Simulation summary

With CCSD(T) with measured sublimation enthalpies, we obtain for the Rh deposition reaction RhH(CO)4 (g) + 9/2 O3 (g) → Rh (s) + 4 CO2 (g) + 9/2 O2 (g) + 1/2 H2O (g) a reaction enthalpy at 298 K of -18.53 eV. With r2SCAN ΔSCF on r2SCAN+rVV10 geometries, we obtain for an F atom (bonded to Mo; 3.4 Å above the adsorbate-free surface's top heavy atom) of intact adsorbed MoF6 on bare, distorted (100) surface of cubic TaN (coverage 0.65 per nm²) (remark: not checked against measurements; the thin slab distorts; the surface is metastable, as it has a lower form; the slab is probably too thin, so it may be 0.4 eV off; at best metastable, as a reacted form is lower) a core-level F 1s binding-energy shift (relative to F bonded to Mo in gaseous MoF6, after adding the adsorbate-free surface's work function) of -7.13 eV, an initial-state part of the F 1s shift (relative to F bonded to Mo in gaseous MoF6, after adding the adsorbate-free surface's work function) of -4.81 eV and a final-state (screening) part of the F 1s shift (relative to F bonded to Mo in gaseous MoF6, after adding the adsorbate-free surface's work function) of -2.32 eV. With PBE0-D3(BJ)/SMD//B3LYP-D4, we obtain for HF2⁻-mediated Ge–O cleavage of Ge(OH)2F-OSiH3, a cluster model of oxidized SiGe, in aqueous solution (3 further explicit waters, etchant at 1 mol/L, associative path) (remark: this method missed its lab check; in ωB97M-V/SMD it lies below a neighboring minimum, so is no barrier from that side) a Gibbs energy of the third transition state relative to the separated reactants (H transfer, 25 °C) of 1.5 kJ/mol. Calculations on bulk InAs (F-43m) in which 3.12% of the indium sites are occupied by silicon (impurity density 5.6×10²⁰ cm⁻³) (periodic array of neutral dopants, at the undoped r2SCAN+rVV10 lattice, no spin-orbit coupling) with TASK on r2SCAN geometries (remark: the same calculation in HSE06 missed its lab check) yield a calculated change in the band gap on doping (between the host-like band edges) of -0.078 eV. With hybrid DFT (HSE06), we obtain for Gd on In's site in zinc-blende InP [F-43m] (with the pure elements as reservoirs) (remark: the guest's 4f shell is frozen; not checked against measurements) a formation energy with Fermi level in mid gap of -1.24 eV, a most stable charge with Fermi level in mid gap of 0.00 e and a formation energy with Fermi level at valence band top (charge 0) of -1.24 eV. With r2SCAN+rVV10, we obtain for the Pt(111) surface carrying 30.0 adsorbed hydrogen atoms per nm², with no termination before adsorption (0.80 nm² cell) (remark: a rebuilt layer, which a real surface needn't reach; r2SCAN+rVV10's magnetism here may be an artefact) a mean Bader charge before the modification (lifted surface Pt bonded to 6 H of the added atoms) of -0.05 e, a mean Bader charge after the modification (lifted surface Pt bonded to 6 H of the added atoms) of 0.21 e, a mean length of the intact back bonds to Pt before the modification (lifted surface Pt bonded to 6 H of the added atoms) of 2.776 Å and a mean length of the intact back bonds to Pt after the modification (lifted surface Pt bonded to 6 H of the added atoms) of 2.799 Å. With r2SCAN+rVV10//rev-vdW-DF2, we obtain for N2H4(ads) → 2 NH2(ads) on Mo(110) with 8.0 preadsorbed O atoms per nm² (1.12 nm² cell) (remark: the same calculation in rev-vdW-DF2 missed its lab check on clean surfaces' barriers) an activation barrier from the adsorbed reactant of 0.63 eV, a reverse activation barrier from the separately adsorbed products of 3.04 eV and an energy of the transition state less that on the clean surface, both relative to the gas of 0.25 eV. Calculations on the reaction Mo((CH3)3CN)2(HN(CH3)2)(N(CH3)2)(NH)* → Mo((CH3)3CN)2(N(CH3)2)(NH)* + HN(CH3)2* on Mo/N-terminated β-Mo2N(001) with harmonic transition-state theory on RPBE//rev-vdW-DF2 (remark: the program warned about an electronic state) yield a log10 of the backward rate constant in s⁻¹ (300 °C, per site at unit coverages) of -5.4. With DFT (r2SCAN), we obtain for H_i defect in amorphous In-Ga-Zn oxide, cation ratio In:Ga:Zn = 5:1:6 (charge -1, with H bonded to Zn at 1.69 Å, In at 2.07 Å, In at 2.17 Å, and 2.44 Å from the nearest O) (remark: a learned potential made the glass; this method's wavenumbers just missed their lab check) a highest harmonic wavenumber of H of 1504 cm-1 and a Bader charge of H of -0.50 e. With r2SCAN+SOC, we obtain for orthorhombic GaLuNi [Pnma] (r2SCAN structure, axes b < a < c) a product ρλ of resistivity and mean free path (constant mean free path, along a) of 13.4 ×10⁻¹⁶ Ω m², a product ρλ of resistivity and mean free path (constant mean free path, along b) of 11.3 ×10⁻¹⁶ Ω m², a product ρλ of resistivity and mean free path (constant mean free path, along c) of 25.4 ×10⁻¹⁶ Ω m² and a product ρλ of resistivity and mean free path (constant mean free path, from the conductivity's mean over directions) of 14.8 ×10⁻¹⁶ Ω m². Calculations on the band of the bend of OH bonded to Si (mixed with the bend of OH bonded to Hf and Si; Si-O stretch of OH bonded to Si; the 2nd highest in wavenumber of 3 such; one mode per cell) at the reacting site after the step O-H* + Hf(OMe)4 → O-Hf(OMe)3* + MeOH on low-cristobalite SiO2(101) (single-silanol coverage: 4.9 nm⁻²) (1.6 nm² cell) with r2SCAN+rVV10 (remark: such values missed their lab check in r2SCAN+rVV10; the product may have lower forms) yield a harmonic wavenumber of 1003 cm-1. With r2SCAN+rVV10, we obtain for rutile-phase TiO2 containing 2 Y in place of Ti and 1 vacant O site per 8 formula units (lowest arrangement found, (101) film clamped to the lattice of SnO2, space group P1) (remark: not checked against measurements) a strain energy relative to the stress-free cell of 1.7 meV per formula unit, a mean in-plane stress (positive if tensile) of 1.3 GPa, a strain imposed on the film's plane through the basal lattice constant (positive if tensile) of 0.20 % and a strain imposed on the film's plane through lattice constant c (positive if tensile) of 2.05 %. With a collision-limit estimate on r2SCAN-D4//PBE0-D3(BJ), we obtain for the gas-phase reaction SiMe3(nBu) → SiMe3 + nBu (remark: not checked against measurements) a log10 of an upper bound on the high-pressure rate constant in s⁻¹ (200 °C) of -17.1, a log10 of an upper bound on the high-pressure rate constant in s⁻¹ (300 °C) of -10.6 and a log10 of an upper bound on the high-pressure rate constant in s⁻¹ (400 °C) of -6.0. With rev-vdW-DF2//r2SCAN+rVV10, we obtain for the removal of one surface atom as AlCl3(g) on AlN(10-10), with one OH on each top Al and one H on each top N, after adsorbing 6.5 HCl per nm² (0.93 nm² cell) (remark: not checked against measurements; a rebuilt layer, which a real surface needn't reach; an upper bound; the starting surface has a lower form) a removal energy (at the easiest site found, with any ligands taken from the surface) of 5.02 eV. Calculations on the gas-phase DEA reaction IrO2I2 + e⁻ → IrO2I⁻ + I with r2SCAN-D4//ωB97X-D3(BJ) (remark: not checked against measurements) yield a thermochemical threshold energy at 0 K of -1.61 eV. With DFT (r2SCAN), we obtain for an excess oxygen atom in a-Ta2N (mean over cells) (remark: not checked against measurements; the glass itself settled at a site, which makes this unsure; a most stable site has a host atom moved to another place, and a lower one may have been missed; a learned potential made the glass) a zero-point correction to the solution energy at the most stable site (from triplet O2 gas) of 0.03 eV and a zero-point correction to the activation energy of diffusion of 0.00 eV. Calculations on CH3CHNHCH3* dissociation to CH3CNHCH3* + H* at the (10-15) surface of ruthenium with harmonic transition-state theory on rev-vdW-DF2 (remark: this method missed its lab check on barriers) yield a log10 of the forward rate constant in s⁻¹ (200 °C) of 8.7, a log10 of the forward rate constant in s⁻¹ (300 °C) of 9.5, a log10 of the forward rate constant in s⁻¹ (400 °C) of 10.1 and a log10 of the backward rate constant in s⁻¹ (300 °C, per site at unit coverages) of 7.1. Calculations on an O vacancy near the interface of SiO2 on the polar faces of 4H-SiC (3.1 Å into the amorphous SiO2 from interface 1, the Si face, (0001), of 4H-SiC against SiO2, at a site bonded to 2 Si) with hybrid DFT (HSE06) (remark: one site in one model; this method missed its lab check) yield an effective correlation energy U (charge +1) of -1.05 eV. Calculations on the N interstitial complexed with the N interstitial in 4H-CSi (4H polytype, charge -1, spin 1/2, about C1 symmetry, nucleus: C with 2 N at 1.38 to 1.40 Å and 2 Si at 1.84 to 1.86 Å, 1.38 Å from the atom with the most spin) with r2SCAN on HSE06 geometries (remark: this charge is never the stable one; in a test radical the isotropic part was over 25% off the all-electron value) yield an isotropic ¹³C hyperfine coupling a of -11.9 MHz and an axial ¹³C hyperfine coupling b (A∥ = a + 2b) of 8.81 MHz. Calculations on gaseous Mo(C4H6)(CO)3 (name: (butadiene)tricarbonylmolybdenum) with ωB97X-D3(BJ) yield a Hirshfeld charge on the Mo atom of 0.33 e, a Hirshfeld charge on the butadiene ligand of -0.03 e, a least positive Hirshfeld charge on one carbonyl ligand of -0.16 e and a most positive Hirshfeld charge on one carbonyl ligand of -0.07 e. Calculations on an antiparallel bilayer of GaS on H-MoTe2 midway between AbA BaaB and AbA CbbC stacking (sites lettered from the bottom, anions in capitals, strained to a common lattice) with rev-vdW-DF2 in Quantum ESPRESSO on VASP's geometries (remark: not checked against measurements; sensitive to the choice of valence shells) yield an energy relative to AbA BaaB stacking of 18.44 meV per unit cell. With DFT (r2SCAN), we obtain for an interstitially incorporated O2 molecule in underdense amorphous InGaZnO4 (density 5.53 g cm⁻³) (mean over sites beside voids) (remark: a learned potential made the glass; not checked against measurements, and a related check on crystals missed) an effective correlation energy U of 0.10 eV. With scalar-relativistic CCSD(T), we obtain for an isolated pair of neutral Nb and La atoms (lowest electronic state found, head-on collision, by centre-of-mass energy) (remark: not checked against measurements; less sure, as one determinant describes the pair poorly) a distance of closest approach (at 1 eV) of 1.884 Å and a distance of closest approach (at 3 eV) of 1.818 Å. With r2SCAN + T-matrix and Boltzmann transport, we obtain for interstitial Al in zinc-blende GaAs [F-43m] (charge +1, no free-carrier scattering, 1e20 defects/cm³) (remark: this method missed its lab check on dopants that give free carriers; the defect's scattering is probably a little low) a mean phonon-defect scattering rate (0.5 THz) of 0.045 ns⁻¹, a mean phonon-defect scattering rate (1 THz) of 1.1 ns⁻¹, a mean phonon-defect scattering rate (1.5 THz) of 31 ns⁻¹, a mean phonon-defect scattering rate (2 THz) of 86 ns⁻¹, a mean phonon-defect scattering rate (3 THz) of 67 ns⁻¹ and a mean phonon-defect scattering rate (4 THz) of 84 ns⁻¹. Calculations on pseudomorphic Nb on Ti(0001) (3 monolayers) with r2SCAN+rVV10 (remark: the slab's magnetism may be an artefact) yield a work function of 4.75 eV, a shortest distance from the first layer to substrate Ti of 2.80 Å, a magnitude of the top layer's Hirshfeld spin moment per atom of 0.00 μB and a top layer's d-band centre relative to the Fermi level of 0.91 eV. Calculations on an O atom (bonded to 1 Ga and 3 Zn at 1.87 to 2.14 Å) in a-GaZnO (Ga:Zn = 1:2) (defect-free, quenched sample 1) with LAK on r2SCAN geometries (remark: such values missed their lab check; a learned potential made the glass) yield a quadrupole coupling C_Q of ¹⁷O of 3.13 MHz. With a collision-limit estimate on ωB97M(2)//PBE0-D3(BJ), we obtain for the gas-phase reaction IrBr3 → IrBr2 + Br (remark: not checked against measurements; a ground state's spin is unsure; spin-orbit coupling is treated only roughly) a log10 of an upper bound on the high-pressure rate constant in s⁻¹ (200 °C) of -8.0, a log10 of an upper bound on the high-pressure rate constant in s⁻¹ (300 °C) of -4.0 and a log10 of an upper bound on the high-pressure rate constant in s⁻¹ (400 °C) of -1.2. Calculations on gaseous GeF3Cl with PBE0-D3(BJ) yield a Ge-F distance (centre to ligand) of 1.693 Å, a Ge-Cl distance (centre to ligand) of 2.082 Å, an intrinsic atomic orbital charge on the central Ge of 1.79 e and a Bader charge on the central Ge of 2.54 e. With rev-vdW-DF2, we obtain for the reaction Al(C2H5)* → Al* + C2H5* on Al-terminated Al3Ti(110) a Al-C distance in the transition state (breaking bond) of 2.48 Å, a magnitude of the transition state's imaginary frequency (rigid slab) of 95 cm-1, a net Bader charge on the adsorbate in the transition state of -0.70 e and a zero-point correction to the forward barrier of -0.05 eV. With DFT (LDA), we obtain for rutile TiO2 ((001) film strained 50% of the way to the lattice of WO2, space group I-4, the ideal rutile cell's axes a ≤ b, single domain at 0 K and fixed strain) (remark: the same calculation in r2SCAN+rVV10 missed its lab check; undoped rutile TiO2 comes out much too soft) a permittivity between fields of ±1 MV/cm (normal to the film) of 244, a polarization induced by 1 MV/cm (normal to the film) of 21.54 μC/cm² and an energy density stored at 1 MV/cm (normal to the film) of 11.36 J/cm³. Calculations on an O atom (bonded to 1 In, 1 Ga and 1 Zn; 3.06 Å from the defect) at an O vacancy (charge +2; the missing O was bonded to 2 Ga and 1 Zn; nearest metals Ga at 2.1 Å, Zn at 2.4 Å, Zn at 3.1 Å, Ga at 3.2 Å and Zn at 3.5 Å) in a-In–Ga–Zn–O with cation ratio In:Ga:Zn = 1:1:2 with DFT (r2SCAN) (remark: not checked against measurements; a learned potential made the glass; without the cell's charged background, about 0.2 eV higher per unit of positive charge; with the core hole its sign may differ) yield an initial-state O 1s binding-energy shift (relative to its element's mean in the defect-free film) of -0.36 eV and an initial-state O 1s binding-energy shift (relative to the same atom without the defect) of -0.20 eV. With ωB97M-V//ωB97X-D3(BJ), we obtain for gaseous SeOCl2 (name: dichlorooxoselenium) a O 2p share of the orbital emptied by vertical ionization of 58 %, a Cl 3p share of the orbital emptied by vertical ionization of 26 %, a Se 4p share of the orbital emptied by vertical ionization of 7 %, a Se 4s share of the orbital emptied by vertical ionization of 6 % and a root-mean-square radius of the orbital emptied by vertical ionization of 1.8 Å.